Calculated properties

Q: What does DFT (PBEsol) give for tetragonal KScO₂ (I4₁/amd)?
A: The formation energy from the elements is -2.51 eV/atom.

Q: What does DFT (PBEsol) give for orthorhombic MoV₂NbC₄ (Pmm2) (pressurized to 5 GPa)?
A: The electronic DOS in a window of about ±0.2 eV centered on the Fermi energy is 0.780 states/eV per atom.

Q: What does SCAN give for orthorhombic BeZnSeTe (Pmm2) (+3.6% biaxial strain parallel to (100), zero out-of-plane strain)?
A: The calculated minimum direct band gap is 1.411 eV.

Task: estimate the SevenNet-0 (machine-learned potential) result for tetragonal Ba₂ZrRuO₆ (P4/mmm) (remark: not the ground state).
Answer: arithmetic mean of the Voigt and Reuss shear moduli 72.97 GPa, Hill-averaged Young's modulus 188.2 GPa, elastic stiffness constant C11 255.0 GPa, elastic stiffness constant C12 94.19 GPa, elastic stiffness constant C13 96.83 GPa and elastic stiffness constant C33 256.8 GPa